First-principles data

compound  case  theory  remark  layer adsorption energy per F atom, referenced to HF(g) minus ½ H2(g), exothermic negative [eV]
chemisorbed atomic F layer on the Pd(111) surface  10.1 F atoms per nm²  RPBE on rescaled rev-vdW-DF2 geometries  the same calculation in rev-vdW-DF2 missed its lab check on pure metals; metastable, as a structure with a displaced host atom lies lower  1.06